formula	theory	remark	result
decomposition of surface-bound CH₃CH₂CH₃ to surface-bound CH₃CH₂CH₂ and hydrogen adatom on Ru(101̄1)	harmonic transition-state theory on RPBE//rev-vdW-DF2	the reactant is unbound in this method, so this means little	log₁₀ of the forward rate constant kf (s⁻¹) at 200 °C 5.1; log₁₀ of the forward rate constant kf (s⁻¹) at 300 °C 6.3; log₁₀ of the forward rate constant kf (s⁻¹) at 400 °C 7.1
decomposition of surface-bound SiHBr to surface-bound SiH and bromine adatom on Mo(321)	harmonic transition-state theory on rev-vdW-DF2	this method missed its lab check on barriers; no saddle, as the path falls straight to the products	log₁₀ of the forward rate constant kf (s⁻¹) at 200 °C 11.2; log₁₀ of the forward rate constant kf (s⁻¹) at 300 °C 11.3; log₁₀ of the forward rate constant kf (s⁻¹) at 400 °C 11.4; lg(k_rev/s⁻¹) at 300 °C, site-normalised, unit coverages 1.0
surface reaction SiN(ads) → N(ads) + Si(ads) on Ir(211)	harmonic transition-state theory on r2SCAN+rVV10//rev-vdW-DF2	the same calculation in rev-vdW-DF2 missed its lab check on barriers	log₁₀ of the forward rate constant kf (s⁻¹) at 200 °C 3.6; log₁₀ of the forward rate constant kf (s⁻¹) at 300 °C 5.3; log₁₀ of the forward rate constant kf (s⁻¹) at 400 °C 6.4; lg(k_rev/s⁻¹) at 300 °C, site-normalised, unit coverages -0.4
decomposition of surface-bound CHCHCHCHCHC to surface-bound CCHCHCHCHC and hydrogen adatom on Rh(111)	harmonic transition-state theory on optB88-vdW//rev-vdW-DF2	the same calculation in rev-vdW-DF2 missed its lab check on barriers	log₁₀ of the forward rate constant kf (s⁻¹) at 200 °C 9.9; log₁₀ of the forward rate constant kf (s⁻¹) at 300 °C 10.5; log₁₀ of the forward rate constant kf (s⁻¹) at 400 °C 10.9; lg(k_rev/s⁻¹) at 300 °C, site-normalised, unit coverages 8.3